Compound & Theory & Remark & Base-10 logarithm of the forward reaction rate constant in s⁻¹ at 200 °C & Base-10 logarithm of the forward reaction rate constant in s⁻¹ at 300 °C & Base-10 logarithm of the forward reaction rate constant in s⁻¹ at 400 °C & Base-10 logarithm of the per-site reverse rate constant in s⁻¹ at 300 °C and unit coverages \\
\hline
elementary step CH$_2$CCHC* + * → CHCCHC* + H* on Ru(0001) & harmonic transition-state theory on optB88-vdW//rev-vdW-DF2 & the same calculation in rev-vdW-DF2 missed its lab check on barriers & 8.7 & 9.5 & 10.1 & 6.9 \\